DFT results

In4AlSb5 [I-4] by r2SCAN → me* 0.03 m_0
CsRb2InCl4 [P2/m, #10] by r2SCAN → me* 0.72 m_0
ordered CuIn0.5Ga0.5O2 [C2/m, #12] by r2SCAN-L → me* 0.47 m_0
Li2PbGeTe2SSe [Cm] by rVV10 (remark: doubtful) → me* 0.37 m_0